When HfN (Fm-3m) (in tension along [111], other stresses relaxed) is calculated with r2SCAN meta-GGA (remark: not checked against measurements; in r2SCAN an instability sets in before the peak), the ε_eng at peak tensile stress is 42.5 %. When NbC (Fm-3m) (in tension along [110], other stresses relaxed) is calculated with DFT (PBEsol) (remark: not checked against measurements; in r2SCAN an instability sets in before the peak), the ε_eng at peak tensile stress is 40 %.